First-principles data

We ran DFT-r2SCAN on YPr2K3S6 [C2/m, No. 12] and found that its net magnetic moment is 0.3 μB per atom. When Sr2IrBiO6 [P-1] (on the lattice of Ba2IrBiO6) is calculated with DFT-r2SCAN (remark: doubtful), the net magnetic moment is 0.2 μB per atom. When BiTiS2 [P-6m2, No. 187] (strained +5.4% in shear between [11-20] and [0001]) is calculated with WC, the net magnetic moment is 0.1 μB per atom. We ran DFT-r2SCAN on NiCuNbMg [F-43m, No. 216] (using the MgNbIrNi cell parameters) and found that its net magnetic moment is 0.0 μB per atom. We ran DFT-r2SCAN on SnPtMn2 [F-43m, No. 216] (remark: not the ground state) and found that its net magnetic moment is 2.1 μB per atom. When NiC2N2S2 [C2/m, No. 12] is calculated with r²SCAN+rVV10, the net magnetic moment is 0.3 μB per atom. When Mn3Nb2Si [R-3m, No. 166] is calculated with PBEsol+SOC, the net magnetic moment is 0.5 μB per atom. We ran PBEsol+SOC on Zn4FeMn [P4/mmm, No. 123] ([100] axis strained uniaxially by +1.6%) and found that its net magnetic moment is 0.9 μB per atom. When MnAg2GeS4 [I-4, No. 82] is calculated with DFT (LDA), the net magnetic moment is 0.0 μB per atom. We ran DFT-PBEsol on CrGe (chromium monogermanide) [P2_13, No. 198] (+1.5% (001) biaxial strain, out-of-plane dimension fixed) and found that its net magnetic moment is 0.4 μB per atom. When ZnIrBa2O6 [Fm-3m, No. 225] (at 3 gigapascals) is calculated with MS-B86bl (remark: not the ground state), the net magnetic moment is 0.3 μB per atom. When AlCdMnAgO4 [I-4, No. 82] is calculated with mBEEF, the net magnetic moment is 0.6 μB per atom. When PtPO2F6 [Cmmm, No. 65] is calculated with rVV10, the net magnetic moment is 0.1 μB per atom. When Mn2TiO6 [P-31m, No. 162] is calculated with mTASK (remark: not the ground state), the net magnetic moment is 0.7 μB per atom. We ran DFT-PBEsol on CuCrO2 (cuprous chromite) [Cmcm, No. 63] (at 4.5 gigapascals) and found that its net magnetic moment is 0.0 μB per atom. When NbCo4Ag [F-43m] is calculated with WC, the net magnetic moment is 0.5 μB per atom. When PdNiCo4Y6 [I4/mmm, No. 139] (+2.4% axial strain along [100] at fixed cross-section) is calculated with HISS, the net magnetic moment is 0.2 μB per atom. We ran DFT-PBEsol on MnAgZnIn [P4mm] (-1.5% uniaxial strain along [110]) (remark: doubtful: it relaxed to a cell whose proportions differ from the given one's by over 8%) and found that its net magnetic moment is 0.7 μB per atom. We ran TASK on CuMgNaF6 [P312, No. 149] and found that its net magnetic moment is 0.2 μB per atom. We ran rev-vdW-DF2 on Hf2TiVN [P4/mmm] (on the lattice of Hf2TiTaN) and found that its net magnetic moment is 0.0 μB per atom. We ran optB88-vdW on tetragonal GaMn3 ([001] axis strained uniaxially by -1%) and found that its net magnetic moment is 0.4 μB per atom. In experiments on unstrained GaMn3 (D022, I4/mmm), the saturation moment per atom is 0.26 μB. When NiTlF6 [R-3, No. 148] is calculated with r²SCAN+rVV10, the net magnetic moment is 0.1 μB per atom. When Bi2CuRuO6 [R3, No. 146] (at 2 gigapascals) is calculated with HISS (remark: not the ground state), the net magnetic moment is 0.3 μB per atom. When D019 Mn3Ge ([0001] axis strained uniaxially by -2.25%) is calculated with DFT-r2SCAN, the net magnetic moment is 2.6 μB per atom. Experiment gives unstrained Mn3Ge (D0_22, I4/mmm) a saturation moment per atom of 0.23 μB (298 K, composition Mn3.4Ge).